With r2SCAN, we obtain for trigonal CdHg₃Zn₂Se₆ (P3m1) (remark: doubtful) a lattice thermal conductivity in the c direction at 300 K of 0.426 W/(m K). Calculations on tetragonal Ag₂CuAuGa₈ (I4/mmm) with PET-OMAD-S (machine-learned potential) yield a ΔEf of -0.1 eV/atom. With r2SCAN, we obtain for YBaCuFeO5 (P4mm) (+1% uniaxial strain along [001]) (remark: not the ground state) a lowest optical-branch frequency at the BZ center (negative for an imaginary mode) of 88.96 cm⁻¹. Calculations on orthorhombic HfRhNiCu (Pmmm) (under biaxial strain of +0.8% in the (001) plane) with HSE06 yield a V/N of 14 A^3/atom. Calculations on Ga4N2PAs (I-42m) with PBEsol yield a ΔEf of -0.2 eV/atom. With HISS, we obtain for rhombohedral MgCd₃S₄ (R3m) (under biaxial strain of -3% in the (101̄0) plane) a lowest optical-branch frequency at the BZ center (negative for an imaginary mode) of 33.63 cm⁻¹. Calculations on K3TaS2Se2 (Fmm2) with PBEsol yield a ΔEf of -1.2 eV/atom. With HSE03, we obtain for LaCu4In (Cmmm) a density of states N(E) averaged over approximately EF ± 0.2 eV of 0.431 states/eV per atom. Calculations on tetragonal Ba₄Sb₂O (I4mm) (keeping the Sr₄Sb₂O lattice) with LC-ωPBE yield a computed lowest direct band-gap energy E_dir of 4.872 eV. With DD-RSH-CAM, we obtain for tetragonal YLuV₂O₈ (I4̄) (keeping the LuInV₂O₈ lattice) a computed lowest direct band-gap energy E_dir of 5.481 eV. Calculations on vacancy-ordered double perovskite rubidium chloroplatinate (Fm3̄m) with SOGGA11 yield a computed lowest direct band-gap energy E_dir of 2.029 eV. Calculations on orthorhombic Ta₃GaC (Cmcm) with PBEsol yield a lowest optical-branch frequency at the BZ center (negative for an imaginary mode) of 90.95 cm⁻¹. With PBEsol, we obtain for CaPt3B (P4mm) (on the lattice of LaPt3B) a basal-plane resistivity due to electron-phonon scattering at 300 K of 18.20 μΩ-cm, an e-ph resistivity at 300 K (I ∥ c) of 17.35 μΩ-cm, a λep of 0.342 and an average distance an electron travels between collisions at 300 K of 9.411 nm. Calculations on WAl2 (Cmcm) (at 1.5 GPa) with r2SCAN (remark: without LO-TO splitting) yield a maximum zone-center phonon frequency (no LO-TO splitting) of 434 cm⁻¹. Calculations on LaTaSbO (P4/nmm) with r2SCAN yield a V/N of 22 A^3/atom. Calculations on CsK4CuO2S (P4/mmm) with HSE06 yield a V/N of 29 A^3/atom.